Simulation summary

Task: estimate the HSE06 result for V_O near the interface of orthorhombic Hf₀.₅Zr₀.₅O₂ with its (100) face on amorphous Al₂O₃ (1.3 Å into the amorphous Al2O3 from interface 1, at a site bonded to 3 Al) (remark: one site in one model; a metastable level; this method missed its lab check).
Answer: CTL (+1/0) relative to the o-Hf₀.₅Zr₀.₅O₂ VBM 3.33 eV, ε(+1/0) below the CBM of orthorhombic Hf₀.₅Zr₀.₅O₂ 2.24 eV, thermodynamic transition level ε(+1/0) relative to the valence band maximum of amorphous Al₂O₃ 2.95 eV and depth of the (+1/0) defect level below the conduction band edge of amorphous Al₂O₃ 2.49 eV